Compound; Symmetry; Theory; Density of states within about 0.4 eV of the Fermi level [states/eV per atom]
LaCuO3; R-3c; MN15-L; 0.229
PdHfSi; P2₁/m; HSE12s; 0.218